Mo2BC in Cmcm, (010) surface | DFT (r2SCAN) | E$_{vac}$ − E$_{F}$ 4.12 eV
Mg$_{2}$Pt$_{5}$Ge in Pbam, (201) facet | RPBE | non-dissociative H$_{2}$O adsorption energy with the RPBE functional -0.53 eV
KAgS in Pnma, (100) surface | DFT (r2SCAN) | ionisation energy 4.05 eV
Li$_{4}$Cu$_{3}$Ni$_{3}$Te$_{2}$O$_{16}$ in C2 | DFT (r2SCAN) | average volume per atom 10.4 Å3/atom